Simulation summary

diamond cubic silicon (#227), $\mathrm{Au_{Si}}$-$\mathrm{Ga_{Si}}$, net magnetization 1 μB (q = -1), 0 μB (q = -2); DD-r2SCAN (remark: from an extrapolated curve; such barriers missed their lab check, and real ones can be far lower); E$_b$,p (classical, CC diagram, q = -2 before capture): 1.89 eV
zinc-blende cadmium telluride (#216), point defect $\mathrm{V_{Cd}}$, net magnetization 1 μB (q = -1), 0 μB (q = -2); HSE06 hybrid DFT (remark: one charge is never the lowest (negative U); such barriers missed their lab check, and real ones can be far lower); classical electron-capture energy barrier from the crossing of the configuration-coordinate curves, initial charge -1: 0.38 eV
beta-silicon nitride, $\mathrm{Ge_{Si}}$-$\mathrm{P_{Si}}$, μ$_{tot}$(q = 0) = 1 μB, μ$_{tot}$(q = -1) = 0 μB, q = -1 in a metastable atomic configuration; HSE06 hybrid DFT (remark: one charge is never the lowest (negative U); such barriers missed their lab check, and real ones can be far lower); classical electron-capture energy barrier from the crossing of the configuration-coordinate curves, initial charge 0: 0.01 eV; Marcus activation energy for electron capture by the defect in charge state 0: 0.00 eV; Marcus-theory energy barrier to hole capture, initial charge -1: 1.28 eV
wurtzite gallium nitride (#186), $\mathrm{F_{N}}$-$\mathrm{Ge_{Ga}}$, net magnetization 1 μB (q = +2), 0 μB (q = +1); DD-r2SCAN (remark: one charge is never the lowest (negative U); the pair isn't bound at some charges; from an extrapolated curve; such barriers missed their lab check, and real ones can be far lower); classical electron-capture energy barrier from the crossing of the configuration-coordinate curves, initial charge +2: 0.29 eV
monoclinic hafnium oxide, $\mathrm{C_{O}}$-$\mathrm{Sn_{Hf}}$, O site with Hf coordination number 3 and average bond distance 2.08 Å, supercell moment 1 μB for charge +1, 2 μB for charge 0; r2SCAN meta-GGA (remark: one charge is never the lowest (negative U); the spin is unsure; one vibration describes it poorly; the host also self-traps holes; such barriers missed their lab check, and real ones can be far lower); E$_b$,p (classical, CC diagram, q = 0 before capture): 0.00 eV
monoclinic gallium oxide, point defect $\mathrm{Br_{O}}$, O site with Ga coordination number 3 and average bond distance 1.91 Å, supercell moment 1 μB for charge +2, 0 μB for charge +1; DD-r2SCAN (remark: one charge is never the lowest (negative U); such barriers missed their lab check, and real ones can be far lower); classical electron-capture energy barrier from the crossing of the configuration-coordinate curves, initial charge +2: 1.72 eV
baddeleyite (zirconia), point defect $\mathrm{N_{O}}$, 3-fold Zr-coordinated O site, mean distance 2.09 Å, total magnetic moment 1 μB for q = 0 and 0 μB for q = -1, metastable configuration for q = -1; HISS (remark: one charge is never the lowest (negative U); the host also self-traps holes; such barriers missed their lab check, and real ones can be far lower); E$_b$,p (classical, CC diagram, q = -1 before capture): 0.44 eV; Marcus-theory energy barrier to hole capture, initial charge -1: 0.43 eV
cubic Y2O3 (Ia-3), Co on Y's site, on the Y site with 6 O neighbours at a mean 2.28 Å, net spin 3 μB at charge +1 and 4 μB at charge 0, in a metastable form at charge +1; DD-r2SCAN (remark: the same atoms are lower as another defect; the host also self-traps holes; from an extrapolated curve; such barriers missed their lab check, and real ones can be far lower); E$_b$,p (classical, CC diagram, q = 0 before capture): 0.01 eV